First-principles data

crystal	space group	system	method	result
SrCuMg30O32	P4/mmm	-	r2SCAN+U	energy of formation -2.93 eV/atom
ordered Ge0.5Si0.5	R-3m	(0001) surface	r²SCAN	surface energy 1.12 J/m2
Y5Ge3	P6_3/mcm	interstitial N atom	r²SCAN	binding energy of one added N atom 3.69 eV; volume that one added N atom takes up -4.0 Å³; change of the cell's net moment with one N atom added 0.00 μB
Hf8Cu5Pb2H2	Cmmm	no spin	r²SCAN	volume 17.6 Å³/atom
ordered MgSe0.75S0.25	P-43m	-	r2SCAN+rVV10	energy of formation -1.49 eV/atom
InNHCl	P2_1/c	-	HSE06+D3	energy of formation -0.64 eV/atom
ordered Cs0.5Rb0.5	Pmma	-	r²SCAN	volume 108.0 Å³/atom
Sr3AsN	Pnma	-	r²SCAN	calculated band gap 1.17 eV